crystal & case & method & remark & result \\
\hline
reaction IrCp(CO)2* + O* → IrCp(CO)* + CO2* on Ir(111) precovered with 7.4 O per nm² & in-plane cell area 1.61 nm² & harmonic transition-state theory on rev-vdW-DF2 & this method missed its lab check on clean surfaces' barriers; the barrier may be far too high, as the path may not begin at the reactant's lowest pose; may be too fast, as any rise to the separated fragments isn't counted & log10 of the forward reaction rate per site in s⁻¹ at unit coverages and 200 °C 1.4; log10 of the forward reaction rate per site in s⁻¹ at unit coverages and 300 °C 3.5; log10 of the forward reaction rate per site in s⁻¹ at unit coverages and 400 °C 4.9 \\
dissociation of adsorbed N2O into adsorbed N2 and O on Ru(0001) with 1.9 preadsorbed Cp ligands per nm² & in-plane cell area 1.59 nm² & harmonic transition-state theory on optB88-vdW//rev-vdW-DF2 & the same calculation in rev-vdW-DF2 missed its lab check on clean surfaces' barriers & lg(k_fwd/s⁻¹) at 200 °C 12.2; lg(k_fwd/s⁻¹) at 300 °C 12.4; lg(k_fwd/s⁻¹) at 400 °C 12.6; log10 of the backward rate constant in site⁻¹ s⁻¹ at 300 °C and unit coverages -12.1; log10(reaction probability per collision from the gas) at 300 °C, site blocking by the layer ignored 0.0 \\
elementary step cyclo[CCHCHCHCH]* → cyclo[CCCHCHCH]* + H* on the Rh(100) surface & - & harmonic transition-state theory on rev-vdW-DF2 & this method missed its lab check on barriers & lg(k_fwd/s⁻¹) at 200 °C 7.9; lg(k_fwd/s⁻¹) at 300 °C 8.9; lg(k_fwd/s⁻¹) at 400 °C 9.5; log10 of the backward rate constant in site⁻¹ s⁻¹ at 300 °C and unit coverages 8.6 \\